Calculations on cubic GaPdRhTi (space group F-43m) with RPA@PBEsol (remark: doubtful: it includes the strain energy of another functional's geometry) yield a formation energy per atom of -0.8 eV atom⁻¹.
With DFT-LDA, we obtain for orthorhombic ReTaW5 (space group Fmm2) a DOS within ~0.2 eV of E_F of 0.620 states/eV per atom.
Calculations on orthorhombic CoRh2Ta (space group Ama2) with AM05 (remark: doubtful: it includes the strain energy of another functional's geometry) yield a formation energy per atom of -0.4 eV atom⁻¹.
With PET-OMat-S (machine-learned potential), we obtain for Na2LaReN4 (space group I-4) a formation energy per atom of -0.7 eV atom⁻¹.